| Compound | System | Method | Remark | Solution energy (taking up rutile SnO2 and NH3 and giving off β-Ga2O3 and H2O) [eV per Sn] |
|---|---|---|---|---|
| a free-standing (100) film of 6 cation layers cut from β (C2/m) Ga2O3 | indexed on a 12.2 × 3.0 × 5.8 Å cell, 2×1 cell, bare, doped with 1 Sn for Ga and 1 N for O per 35 Å² cell, dopants in the outermost cation layer | one-shot HSE06 on r2SCAN+rVV10 orbitals and geometries | not checked against measurements | 1.793 |